Calculations on the Ca5Pd4Ag(110) surface [P4/mmm] (7.4 Å thick) with hybrid DFT (HSE06) (remark: doubtful: it includes the strain energy of another functional's geometry) yield a surface energy γ of 0.7 J/m2.